Computed values

Calculations on one He atom in amorphous-phase Na2Si2O5 (lowest-energy interstitial site of one cell, centre 2.67 Å from the nearest pristine host atom, shortest contact with the host He···Na 2.67 Å, static configuration) with r2SCAN+rVV10 (remark: a learned potential made the glass) yield a harmonic wavenumber of the guest with the glass held still (highest mode) of 220 cm-1 and a harmonic wavenumber of the guest with the glass held still (2nd highest mode) of 90 cm-1.